Simulation summary

When the H-H pair (H(i)–H(i)) in monoclinic hafnium dioxide [P21/c] (charge +1, spin 1/2, about C1 symmetry, nucleus: Hf with 7 O at 2.06 to 2.25 Å, 3.2 Å from the atom with the most spin) is calculated with PBEsol on HSE06 geometries (remark: this charge is never the stable one), the Voronoi atomic spin population ρ is 0.131 electrons.
We ran HSE06 on the F-Au pair (F(i)–Au(Si)) in silicon-I (charge 0, spin 1, about Cs symmetry, nucleus: Si with 4 Si at 2.36 Å, 3.72 Å from the atom with the most spin, mean of 2 alike) (remark: the ground state is unsure) and found that its Voronoi atomic spin population ρ is 0.022 electrons, its s-orbital spin population in the atom's PAW sphere is 0.002 electrons, its p contribution to the site's PAW-sphere spin magnetisation is 0.007 electrons and its d contribution to the site's PAW-sphere spin magnetisation is 0.001 electrons.
When Pt on Si's site in β-Si3N4 [P63/m] (charge +1, spin 1/2, about Cs symmetry, nucleus: Si with 4 N at 1.72 to 1.75 Å, 2.98 Å from the atom with the most spin, mean of 2 alike) is calculated with PBEsol on HSE06 geometries, the Voronoi atomic spin population ρ is 0.004 electrons.
We ran DD-PBE0 on HSE06 geometries on the B-B pair (B(C)–B(C)) in 4H-silicon carbide (4H polytype, charge -1, spin 1/2, on the quasi-cubic site of C and the quasi-cubic site of C, about Cs symmetry, nucleus: Si with 3 C at 1.88 to 1.91 Å and 1 B at 1.96 Å, 1.96 Å from the atom with the most spin, mean of 2 alike) and found that its Voronoi atomic spin population ρ is 0.062 electrons.
When B on Si's site next to Sn on Si's site in alpha-quartz SiO2 [P3221] (charge 0, spin 1/2, about C1 symmetry, nucleus: Si with 4 O at 1.60 to 1.62 Å, 3.44 Å from the atom with the most spin) is calculated with PBEsol on HSE06 geometries, the Voronoi atomic spin population ρ is 0.000 electrons.
When the O-O pair (O(i)–O(i)) in monoclinic gallia (charge -1, spin 1/2, about Ci symmetry, nucleus: Ga with 5 O at 1.84 to 1.98 Å, 1.97 Å from the atom with the most spin, mean of 2 alike) is calculated with HSE06 (remark: this charge is never the stable one), the Voronoi atomic spin population ρ is -0.004 electrons, the s-orbital spin population in the atom's PAW sphere is -0.002 electrons and the p contribution to the site's PAW-sphere spin magnetisation is -0.004 electrons.